Simulation summary

[PBEsol on HSE06 geometries] wurtzite gallium nitride, Sc dopant on a Ga site neighboring a Mn dopant on a Ga site, charge +1, spin 3/2, about Cs symmetry, nucleus: Ga with 4 N at 1.93 to 1.98 Å, 3.25 Å from the atom with the most spin, mean of 2 alike (remark: the isotropic part lacks core polarization): ⁶⁹Ga isotropic hyperfine coupling = 14.3 MHz, dipolar hyperfine coupling T(⁶⁹Ga) (A∥ = A_iso + 2T) = 0.81 MHz
[DD-PBE0 on HSE06 geometries] β-gallium oxide, Zn dopant on a Ga site neighboring a C dopant on an O site, charge 0, spin 1/2, on the Ga site with 4 O at a mean 1.84 Å and the O site with 3 Ga at a mean 1.87 Å, about C1 symmetry, nucleus: Ga with 3 O at 1.84 to 1.88 Å and 1 C at 1.99 Å, 1.99 Å from the atom with the most spin (remark: the isotropic part lacks core polarization): ⁶⁹Ga isotropic hyperfine coupling = -16.5 MHz, dipolar hyperfine coupling T(⁶⁹Ga) (A∥ = A_iso + 2T) = 11.9 MHz
[PBEsol on HSE06 geometries] InGaZnO4 (IGZO) (space group P2/m), Li dopant on a Zn site neighboring an Al dopant on a Zn site, Ga and Zn ordered in rows, charge +1, spin 1/2, about C1 symmetry, nucleus: Ga with 4 O at 1.84 to 1.89 Å, 2.63 Å from the atom with the most spin (remark: the isotropic part lacks core polarization): ⁶⁹Ga isotropic hyperfine coupling = -26.0 MHz, dipolar hyperfine coupling T(⁶⁹Ga) (A∥ = A_iso + 2T) = -0.32 MHz
[DD-PBE0 on HSE06 geometries] cubic gallium phosphide, Hf dopant on a Ga site, charge -1, spin 1, about C3v symmetry, nucleus: Ga with 4 P at 2.34 to 2.37 Å, 3.88 Å from the atom with the most spin, mean of 3 alike (remark: the isotropic part lacks core polarization): ⁶⁹Ga isotropic hyperfine coupling = 113 MHz, dipolar hyperfine coupling T(⁶⁹Ga) (A∥ = A_iso + 2T) = 1.65 MHz
[HSE06] zinc-blende gallium arsenide, antisite Ga on the As sublattice neighboring antisite As on the Ga sublattice, charge -1, spin 1/2, about C3v symmetry, nucleus: Ga with 4 As at 2.44 to 2.46 Å, 2.46 Å from the atom with the most spin, mean of 6 alike (remark: this charge is never the stable one; rough, as it's sensitive to the k-mesh; the isotropic part lacks core polarization): ⁶⁹Ga isotropic hyperfine coupling = 35.4 MHz, dipolar hyperfine coupling T(⁶⁹Ga) (A∥ = A_iso + 2T) = 2.72 MHz
[PBEsol on HSE06 geometries] corundum (alumina), Si dopant on an Al site neighboring a Ga dopant on an Al site, charge 0, spin 1/2, about C3 symmetry, nucleus: Ga with 3 O at 1.96 Å, part of the defect and with the most spin (remark: this charge is never the stable one; the isotropic part lacks core polarization): ⁶⁹Ga isotropic hyperfine coupling = 7766 MHz, dipolar hyperfine coupling T(⁶⁹Ga) (A∥ = A_iso + 2T) = 4.57 MHz